Calculated properties

## SrTiP2O8 in C2/c, Cl substituting for O (site 4 of 4), 3.12% Cl
DFT (r2SCAN) results
unit cell dimension a: 16.62 angstrom
b-axis length: 5.243 angstrom
c: 8.258 angstrom
avg. dopant–NN distance: 2.039 angstrom
change in average atomic volume: 2.326 %

## Th2S2SeH2, sheet
DFT (r2SCAN) results
unit cell dimension a: 4.033 angstrom
separation of the outermost nuclei along the surface normal: 7.289 angstrom

## ZnNiCu$_{2}$Te$_{4}$ in I$\bar{4}$2m, phosphorus at the tellurium position, 1 of 16 replaced
DFT (r2SCAN) results
unit cell dimension a: 5.852 angstrom
c: 11.53 angstrom
mean dopant-site bond length (CN = 4): 2.241 angstrom
change in average atomic volume: -2.321 %

## NiLaO$_{6}$At in P312
DFT (r2SCAN) results
unit cell dimension a: 5.296 angstrom
c: 5.193 angstrom

## Au$_{3}$SrSi$_{2}$ in P$\bar{1}$
DFT (r2SCAN) results
unit cell dimension a: 4.315 angstrom
b-axis length: 7.621 angstrom
c: 8.309 angstrom

## stannite SnHgCu$_{2}$Se$_{4}$, rhenium at the copper position, 1 of 8 replaced
DFT (r2SCAN) results
unit cell dimension a: 5.871 angstrom
c: 11.73 angstrom
mean dopant-site bond length (CN = 4): 2.372 angstrom
change in average atomic volume: 2.349 %

## Sn$_{3}$Ag$_{7}$Au$_{2}$ in Amm2
DFT (r2SCAN) results
unit cell dimension a: 9.625 angstrom
b-axis length: 3.058 angstrom
c: 15.91 angstrom

## MgLaIr2Ge2 in P-3m1, Ba substituting for La, 1 in 6
DFT (r2SCAN) results
unit cell dimension a: 4.321 angstrom
c: 7.099 angstrom
mean dopant-site bond length (CN = 14): 3.454 angstrom
change in average atomic volume: 1.496 %

## Ta$_{2}$Cr$_{2}$C$_{3}$ in P$\bar{1}$
DFT (r2SCAN) results
unit cell dimension a: 3.019 angstrom
b-axis length: 5.147 angstrom
c: 5.379 angstrom

## Sn$_{3}$Ag$_{12}$Au in Amm2
DFT (r2SCAN) results
unit cell dimension a: 4.814 angstrom
b-axis length: 11.94 angstrom
c: 10.25 angstrom

## Hf2NiAl3 in R-3m
DFT (r2SCAN) results
unit cell dimension a: 5.211 angstrom
c: 12.28 angstrom

## In$_{4}$NPAs$_{2}$ in Pmm2, antimony at the phosphorus position, 1 of 4 replaced
DFT (r2SCAN) results
unit cell dimension a: 4.106 angstrom
b-axis length: 8.301 angstrom
c: 5.753 angstrom
mean dopant-site bond length (CN = 4): 2.792 angstrom
change in average atomic volume: 1.960 %

## Ag$_{2}$Pt$_{3}$ in P1
DFT (r2SCAN) results
unit cell dimension a: 4.892 angstrom
b-axis length: 4.902 angstrom
c: 7.441 angstrom

## Hf$_{4}$SSe$_{6}$Te in Cm
r2SCAN+D3(BJ) results
unit cell dimension a: 14.21 angstrom
b-axis length: 3.765 angstrom
c: 13.03 angstrom

## LuLi$_{2}$KSb$_{2}$ in P$\bar{3}$m1, sodium at the lithium position, 1 of 18 replaced
DFT (r2SCAN) results
unit cell dimension a: 4.656 angstrom
c: 8.546 angstrom
mean dopant-site bond length (CN = 3): 3.031 angstrom
change in average atomic volume: 0.025 %

## CdPb$_{4}$Se$_{2}$Te$_{3}$ in Cm, iodine at the selenium position (next to 3 Cd and 3 Pb), 1 of 6 replaced
DFT (PBEsol) results
unit cell dimension a: 7.663 angstrom
b-axis length: 4.434 angstrom
c: 18.18 angstrom
mean dopant-site bond length (CN = 6): 3.258 angstrom
change in average atomic volume: 1.992 %